Computed values

Compound; Symmetry; Case; Theory; Remark; Acceptor ionization energy (−/0) [eV]; (−/0) defect level below the bottom of the conduction band [eV]
Cs2RbGe2Br7; #12; Cs monovacancy; hybrid DFT (HSE06); -; 0.00; 1.77
K6Na3GaSb4; #194; K monovacancy; r2SCAN+rVV10 with HSE06 band edges; further charges may be stable; 0.56; 0.82